DFT results

Crystal  Space group  Case  Theory  Remark  Result
In2BiSe4  #126  temperature: 600 K  r2SCAN+rVV10  -  phonon thermal conductivity 0.94 W/(m·K); isotopically pure κph 0.94 W/(m·K); lattice thermal conductivity at a grain size of 100 nm 0.74 W/(m·K); lattice thermal diffusivity αL 0.69 mm²/s; volumetric heat capacity at constant volume 1.37 MJ/(m³ K); heat-capacity-weighted anharmonic phonon linewidth as a percentage of frequency 4.3
AlGdO3 perovskite  #62  temperature: 300 K  r²SCAN  -  phonon thermal conductivity 9.9 W/(m·K); isotopically pure κph 9.9 W/(m·K); lattice thermal conductivity at a grain size of 100 nm 5.7 W/(m·K); lattice thermal diffusivity αL 3.4 mm²/s; volumetric heat capacity at constant volume 2.94 MJ/(m³ K); heat-capacity-weighted anharmonic phonon linewidth as a percentage of frequency 1.8
Al2Se3O9  #176  temperature: 300 K  r²SCAN  -  phonon thermal conductivity 6.2 W/(m·K); isotopically pure κph 6.3 W/(m·K); lattice thermal conductivity at a grain size of 100 nm 3.9 W/(m·K); lattice thermal diffusivity αL 2.8 mm²/s; volumetric heat capacity at constant volume 2.22 MJ/(m³ K); heat-capacity-weighted anharmonic phonon linewidth as a percentage of frequency 2.0
Ag5YBa2S6  #12  temperature: 300 K  r²SCAN  -  phonon thermal conductivity 0.64 W/(m·K); isotopically pure κph 0.64 W/(m·K); lattice thermal conductivity at a grain size of 100 nm 0.56 W/(m·K); lattice thermal diffusivity αL 0.38 mm²/s; volumetric heat capacity at constant volume 1.69 MJ/(m³ K); heat-capacity-weighted anharmonic phonon linewidth as a percentage of frequency 7.5
TaNiBiO6  #102  temperature: 300 K  r2SCAN+U  -  phonon thermal conductivity 8.1 W/(m·K); isotopically pure κph 8.2 W/(m·K); lattice thermal conductivity at a grain size of 100 nm 5.2 W/(m·K); lattice thermal diffusivity αL 3.0 mm²/s; volumetric heat capacity at constant volume 2.69 MJ/(m³ K); heat-capacity-weighted anharmonic phonon linewidth as a percentage of frequency 1.8
hexagonal InFeO3  #194  temperature: 600 K  r2SCAN+U  -  phonon thermal conductivity along the a axis 9.9 W/(m·K); κL along b 9.9 W/(m·K); lattice thermal conductivity along the c axis 8.6 W/(m·K)
ScNi2BiO6  #146  temperature: 600 K  r2SCAN+U  -  phonon thermal conductivity 4.9 W/(m·K); isotopically pure κph 4.9 W/(m·K); lattice thermal conductivity at a grain size of 100 nm 3.1 W/(m·K); lattice thermal diffusivity αL 1.4 mm²/s; volumetric heat capacity at constant volume 3.41 MJ/(m³ K); heat-capacity-weighted anharmonic phonon linewidth as a percentage of frequency 3.3
Mn2CrGeS6  R3  at 600 K  r²SCAN  metallic, and in good metals electrons carry most of the heat; the lattice part leaves out scattering by electrons, so may be too high  phonon thermal conductivity along the a axis 1.8 W/(m·K); κL along b 1.8 W/(m·K); lattice thermal conductivity along the c axis 1.8 W/(m·K)
MgAl2Te2Se2  P1  at 600 K  r2SCAN+rVV10  -  phonon thermal conductivity 3.0 W/(m·K); isotopically pure κph 3.0 W/(m·K); lattice thermal conductivity at a grain size of 100 nm 2.0 W/(m·K); lattice thermal diffusivity αL 2.1 mm²/s; volumetric heat capacity at constant volume 1.41 MJ/(m³ K); heat-capacity-weighted anharmonic phonon linewidth as a percentage of frequency 2.2
Ca8P5Cl  #82  temperature: 600 K  r²SCAN  -  phonon thermal conductivity 1.2 W/(m·K); isotopically pure κph 1.2 W/(m·K); lattice thermal conductivity at a grain size of 100 nm 1.1 W/(m·K); lattice thermal diffusivity αL 0.68 mm²/s; volumetric heat capacity at constant volume 1.70 MJ/(m³ K); heat-capacity-weighted anharmonic phonon linewidth as a percentage of frequency 5.3
PtSm2BaO5  #127  temperature: 300 K  r²SCAN  -  phonon thermal conductivity along the a axis 2.9 W/(m·K); κL along b 2.9 W/(m·K); lattice thermal conductivity along the c axis 3.7 W/(m·K)
RuMgO4  #14  temperature: 600 K  r²SCAN  -  phonon thermal conductivity along the a axis 3.3 W/(m·K); κL along b 4.3 W/(m·K); lattice thermal conductivity along the c axis 5.5 W/(m·K)
Bi8Se9  #166  temperature: 300 K  r2SCAN+rVV10  metallic, and in good metals electrons carry most of the heat; the lattice part leaves out scattering by electrons, so may be too high  phonon thermal conductivity 1.6 W/(m·K); isotopically pure κph 1.6 W/(m·K); lattice thermal conductivity at a grain size of 100 nm 1.4 W/(m·K); lattice thermal diffusivity αL 1.2 mm²/s; volumetric heat capacity at constant volume 1.36 MJ/(m³ K); heat-capacity-weighted anharmonic phonon linewidth as a percentage of frequency 3.6
CdSb2  #98  temperature: 600 K  r2SCAN+rVV10  -  phonon thermal conductivity along the a axis 0.66 W/(m·K); κL along b 0.66 W/(m·K); lattice thermal conductivity along the c axis 1.2 W/(m·K)
SiSe  #36  temperature: 300 K  r2SCAN+rVV10  -  phonon thermal conductivity along the a axis 17 W/(m·K); κL along b 1.3 W/(m·K); lattice thermal conductivity along the c axis 14 W/(m·K)
Ba2GeTe2Se2  P21/m  at 600 K  r2SCAN+rVV10  -  phonon thermal conductivity 0.50 W/(m·K); isotopically pure κph 0.51 W/(m·K); lattice thermal conductivity at a grain size of 100 nm 0.44 W/(m·K); lattice thermal diffusivity αL 0.41 mm²/s; volumetric heat capacity at constant volume 1.22 MJ/(m³ K); heat-capacity-weighted anharmonic phonon linewidth as a percentage of frequency 6.6
La2Ni2O5  P42/m  at 600 K  r2SCAN+U  -  phonon thermal conductivity 5.0 W/(m·K); isotopically pure κph 5.0 W/(m·K); lattice thermal conductivity at a grain size of 100 nm 3.6 W/(m·K); lattice thermal diffusivity αL 1.7 mm²/s; volumetric heat capacity at constant volume 2.96 MJ/(m³ K); heat-capacity-weighted anharmonic phonon linewidth as a percentage of frequency 2.2
Cu2CdSnSe2S2  Fmm2  at 300 K  r²SCAN  -  phonon thermal conductivity 5.0 W/(m·K); isotopically pure κph 5.1 W/(m·K); lattice thermal conductivity at a grain size of 100 nm 2.0 W/(m·K); lattice thermal diffusivity αL 3.0 mm²/s; volumetric heat capacity at constant volume 1.71 MJ/(m³ K); heat-capacity-weighted anharmonic phonon linewidth as a percentage of frequency 3.4
BeCN2  I-42d  at 600 K  r²SCAN  -  phonon thermal conductivity 9.7 W/(m·K); isotopically pure κph 9.7 W/(m·K); lattice thermal conductivity at a grain size of 100 nm 7.8 W/(m·K); lattice thermal diffusivity αL 2.8 mm²/s; volumetric heat capacity at constant volume 3.45 MJ/(m³ K); heat-capacity-weighted anharmonic phonon linewidth as a percentage of frequency 2.2
HgMgO2  #15  temperature: 600 K  r²SCAN  -  phonon thermal conductivity along the a axis 6.7 W/(m·K); κL along b 4.7 W/(m·K); lattice thermal conductivity along the c axis 5.9 W/(m·K)
half-Heusler CoNbGe  -  temperature: 300 K  r²SCAN  -  phonon thermal conductivity 37 W/(m·K); isotopically pure κph 42 W/(m·K); lattice thermal conductivity at a grain size of 100 nm 22 W/(m·K); lattice thermal diffusivity αL 15 mm²/s; volumetric heat capacity at constant volume 2.47 MJ/(m³ K); heat-capacity-weighted anharmonic phonon linewidth as a percentage of frequency 0.34
MnPr2BaS5  #140  temperature: 300 K  r²SCAN  -  phonon thermal conductivity along the a axis 1.3 W/(m·K); κL along b 1.3 W/(m·K); lattice thermal conductivity along the c axis 1.1 W/(m·K)
Fe3B7O13Cl  R3c  at 300 K  r2SCAN+U  -  phonon thermal conductivity 9.8 W/(m·K); isotopically pure κph 9.9 W/(m·K); lattice thermal conductivity at a grain size of 100 nm 5.1 W/(m·K); lattice thermal diffusivity αL 4.1 mm²/s; volumetric heat capacity at constant volume 2.40 MJ/(m³ K); heat-capacity-weighted anharmonic phonon linewidth as a percentage of frequency 0.93
MnZnMgO4  #74  temperature: 300 K  r2SCAN+U  -  phonon thermal conductivity 20 W/(m·K); isotopically pure κph 20 W/(m·K); lattice thermal conductivity at a grain size of 100 nm 10 W/(m·K); lattice thermal diffusivity αL 6.6 mm²/s; volumetric heat capacity at constant volume 2.95 MJ/(m³ K); heat-capacity-weighted anharmonic phonon linewidth as a percentage of frequency 0.89